β-Ga2O3 (space group C2/m), Si on O's site, threefold (two tetrahedral Ga neighbors) O site, neutral, Si relaxed off the site, 1e20 defects/cm³, averaged over directions
functional: r2SCAN + T-matrix and Boltzmann transport
remark: this method missed its lab check
κ_lat at 300 K with the defects modeled as pure mass disorder: 18.6 W/mK
κ_lat at 300 K with the defect modeled as a pure force-constant perturbation: 14.7 W/mK